We ran r²SCAN+U on Li2AlCrO4 (P2/m, No. 10) and found that its calculated E_gap is 3.81 eV. We ran r²SCAN on CuAg8 (C2/m, No. 12) and found that its calculated E_gap is 0.00 eV. When Ag6TeSe2 (C2/c) is calculated with HSE06, the calculated E_gap is 0.00 eV. When CoAlTeO6 (C2/c) is calculated with HSE06, the calculated E_gap is 2.30 eV. We ran HSE06 on Ca2Au6Si (Fm-3m, No. 225) and found that its calculated E_gap is 0.00 eV. We ran HSE06 on Cs3LaDy2Se6 (C2/m) (remark: 4f levels left out) and found that its calculated E_gap is 2.69 eV. We ran r²SCAN on Yb2Au3Sn2 (R-3m, No. 166) and found that its calculated E_gap is 0.00 eV. We ran HSE06 on RbSmO2 (R-3m) (remark: 4f levels left out) and found that its calculated E_gap is 4.93 eV.